With HSE06, we obtain for a neutral missing Ti atom in Ti3Cu [No. 223] (32-atom cell) a mean density of states in a window of roughly ±0.4 eV centred on E_F of 0.784 states/eV per atom.

Calculations on a neutral missing In atom in Y6PtIn2 [No. 189] (27-atom cell) with HSE06 yield a mean density of states in a window of roughly ±0.4 eV centred on E_F of 1.050 states/eV per atom.

With r2SCAN, we obtain for TaRhCu3Ni [R3m] a formation energy from the elements of -0.17 eV/atom.

Calculations on BaPb2Zr3O9 [No. 5] with PBEsol yield a mean atomic volume of 14.6 A^3/atom.

With PBE0, we obtain for a substitutional S impurity at the As site (8-fold site) in CsMg4As3 [No. 123] (1 in 12) a computed energy gap between occupied and unoccupied states of 0.000 eV.

With PBEsol, we obtain for Zn4SeS3 [No. 8] a mass per unit volume of 4.528 g/cm3, a nearest-neighbor distance averaged over all atoms of 2.335 angstrom, a lattice constant a of 14.23 angstrom, a lattice parameter b of 3.835 angstrom, a lattice parameter c of 6.637 angstrom and a ∠(a, c) of the conventional cell of 117.8 deg.

Calculations on a neutral missing Ge atom (site 1 of 3) in Sr2MgPd3Ge4 [No. 115] (30-atom cell) with HISS yield a mean density of states in a window of roughly ±0.4 eV centred on E_F of 0.391 states/eV per atom.

Calculations on a substitutional In impurity at the vanadium site in A15 V3Ge [No. 223] (1 in 24) with MACE-MPA-0 (machine-learned potential) yield a substitution energy of 1.87 eV.